DFT results

SiOCH, modeled as methylated amorphous SiO$_{2}$ with 2.8 Si-CH$_{3}$ and 1.4 OH per nm², reaction O-H* + Ru(EtCp)2 → O-Ru(EtCp)* + EtCpH (Ru(EtCp)2 = bis(ethylcyclopentadienyl)ruthenium) at a full inhibitor layer of 1,3-diisopropylimidazol-2-ylidene (bound by IiPr + H* → C9H17N2*; 0.7 per nm²), lateral cell area 1.45 nm², under 10 Pa of gas
functional: transition-state theory on r2SCAN+rVV10
remark: not checked against measurements; one patch of a glass that a learned potential made; the slab may have a lower form; with estimated vibrations
log10 of net reaction events per site per second at 150 °C, disregarding competing reactions: -27.9
log10 of net reaction events per site per second at 250 °C, disregarding competing reactions: -21.8
log10 of net reaction events per site per second at 350 °C, disregarding competing reactions: -17.8

a-Si$_{3}$N$_{4}$ slab terminated by NH$_{2}$ (4.3 nm⁻²) and NH (4.3 nm⁻²), reaction N-H* + AlMe3 → N-AlMe2* + CH4 (AlMe3 = trimethylaluminium), lateral cell area 1.16 nm², under 10 Pa of gas
functional: transition-state theory on r2SCAN+rVV10
remark: this method missed its lab check on sticking probabilities; its edge-sharing tetrahedra may be unusually reactive; one patch of a glass that a learned potential made; the slab has a lower form
log10 of net reaction events per site per second at 150 °C, disregarding competing reactions: 1.9
log10 of net reaction events per site per second at 250 °C, disregarding competing reactions: 3.7
log10 of net reaction events per site per second at 350 °C, disregarding competing reactions: 3.2
log10 of net reaction events per site per second at 450 °C, disregarding competing reactions: 2.5